According to r2SCAN, a pair of carbon and oxygen interstitials in cubic Cu [Fm-3m] (supercell of 108 sites, d(C–O) = 4.34 Å, no host neighbors in common, CN(C–Cu) = 6, CN(O–Cu) = 6) (remark: not checked against measurements; may not be converged with the k-mesh) has a binding energy (positive if they attract) of 0.008 eV.